DFT results

TiNb3Al4 (Pm) was studied in PBEsol, where its formation energy equals -0.3 eV/atom.
Within RPA@r²SCAN, F6 Sc1 V1 (Fm-3m) is found to have a formation energy of -3.6 eV/atom.
Ge1 O8 Pb1 Zn4 (F-43m) was studied in PBEsol, where its formation energy equals -1.4 eV/atom.
Ga1 Ge1 Pb1 (R-3m) was studied in optPBE-vdW, where its formation energy equals 0.2 eV/atom.
Within SevenNet-l3i5 (machine-learned potential), RbIn4I5 (I4/m) is found to have a formation energy of -0.8 eV/atom.
Br3 Fr2 I2 K3 (C2/m) was studied in r2SCAN, where its formation energy equals -1.9 eV/atom.
Within LDA, V<sub>2</sub>O<sub>5</sub> (vanadium pentoxide) (Cc) (remark: doubtful: it includes the strain energy of another functional's geometry) is found to have a formation energy of -2.5 eV/atom. When V2O5 (Pmmn) is measured, the formation enthalpy is -373 kcal/mol (298 K).
MgZn5O6 (P-3m1) was studied in mBEEF (remark: doubtful: the cell isn't fully relaxed), where its formation energy equals -1.7 eV/atom.
Within PBEsol, HfNb3S6 (R-3) is found to have a formation energy of -1.2 eV/atom.
Within HSE06, La4 P3 Pt4 Sb1 (Imm2) is found to have a formation energy of -1.5 eV/atom.
Within PBEsol, ordered Sr<sub>0.5</sub>Ca<sub>0.5</sub>F<sub>2</sub> (Cmmm) is found to have a formation energy of -3.9 eV/atom.
Within LDA, MnPtO4 (I41md) (remark: not the ground state; doubtful: it includes the strain energy of another functional's geometry) is found to have a formation energy of -1.4 eV/atom.